Calculated properties

## rhombohedral molybdenum disulfide
rev-vdW-DF2 results
electron effective mass: 0.64 m_e
observed: MoS2 (P63/mmc): electron mass = 0.85 m_e (approximate, electron-doped surface layer, density of order 1e13 cm-2, ARPES)

## LaHfSbO6 [P312]
mTASK results
remark: doubtful: the run may have ended in a false, metastable or unconverged electronic or spin state
electron effective mass: 0.77 m_e

## N2O [Pnma]
GLLB-SC results
remark: doubtful: the result may have an error that comes from the set-up or the analysis
electron effective mass: 4.65 m_e

## In3Ga5Se5S3 [P3m1, trigonal]
rev-vdW-DF2 results
electron effective mass: 0.11 m_e

## In3Al3P4As2 [P3m1, trigonal], under biaxial strain of +3% in the (0001) plane, other dimensions fixed
PBEsol+D3 results
electron effective mass: 0.07 m_e

## SrPbH2O2ClBr [P3m1, trigonal]
MS1 results
electron effective mass: 0.57 m_e

## C12H14Cl4N4O2Pt [P-1, triclinic], at a pressure of 1.5 GPa
rVV10 results
remark: doubtful
electron effective mass: 2.92 m_e

## Cs3TaSe4 [I-42m, tetragonal]
GGA-PBEsol results
electron effective mass: 0.86 m_e